Calculated properties

r2SCAN with semicore states gives a Zn atom (bonded to 5 O at 1.95 to 2.20 Å) in a-InGaZnO4 (low density, 5.53 g/cc) (pristine, quenched model 5) (remark: such values missed their lab check; a learned potential made the glass) a ⁶⁷Zn NMR quadrupolar coupling parameter C_Q of -24.1 MHz.